Computed values

At the r2SCAN+rVV10 level, Co(ClO4)2 [R-3] shows an E_form of -0.2 eV/atom.

According to r2SCAN+rVV10, NaSrBiCl6 [P-31c] has an E_form of -2.0 eV/atom.